Calculated properties

crystal & symmetry & functional & remark & result \\
\hline
SrHe2TiF6 & Fm-3m, No. 225 & LDA & - & orientationally averaged electronic relative permittivity εr,∞ 2.161; static refractive index n(0) averaged over directions 1.470; extraordinary minus ordinary refractive index 0.000 \\
CsTaTeO6 & P312, No. 149 & AK13 & - & orientationally averaged electronic relative permittivity εr,∞ 2.987; static refractive index n(0) averaged over directions 1.728; extraordinary minus ordinary refractive index -0.301 \\
BeZn3Te2S2 & C2, No. 5 & r2SCAN & - & orientationally averaged electronic relative permittivity εr,∞ 6.652; static refractive index n(0) averaged over directions 2.579 \\
ZnInGaSeS2Te & P1, No. 1 & PBEsol & doubtful & orientationally averaged electronic relative permittivity εr,∞ 7.790; static refractive index n(0) averaged over directions 2.791 \\